Simulation summary

At the r2SCAN level, TbAgGa2 (Pnma) shows a volumetric mass density of 8.82 g cm⁻³, an E_compound − E_competing phases of 16 meV per atom and a density of states at the Fermi level of 0.09 per eV per atom.